Calculated properties

## tetragonal Al2 Co3 Fe1 (#123)
MACE-MPA-0 (machine-learned potential) results
remark: without LO-TO splitting
highest zone-center phonon frequency: 344 cm⁻¹

## triclinic C12H4F4At2O2 (#2)
PET-MAD-S 1.6+D3(BJ) (machine-learned potential) results
remark: without LO-TO splitting
highest zone-center phonon frequency: 3215 cm⁻¹

## orthorhombic Co6 Mn1 Ru5 (#65)
PET-OMat-S (machine-learned potential) results
remark: without LO-TO splitting
highest zone-center phonon frequency: 244 cm⁻¹

## hexagonal Bi1 Cu6 In2 Sb1 (#187)
MACE-MPA-0 (machine-learned potential) results
remark: without LO-TO splitting
highest zone-center phonon frequency: 192 cm⁻¹